Q: What does r2SCAN+rVV10 give for EtOH adsorbed on hydroxylated monoclinic HfO2(001), with 7.6 bridging OH per nm² (adsorbed without dissociation, 0.95/nm²)?
A: The shortest bond from adsorbate O to surface Hf is 2.35 angstrom, the shortest hydrogen bond (O-H···O), adsorbate H to acceptor is 1.90 angstrom, the largest adsorption-induced change in O-H bond length is 0.026 angstrom and the largest adsorption-induced change in C-O bond length is 0.021 angstrom.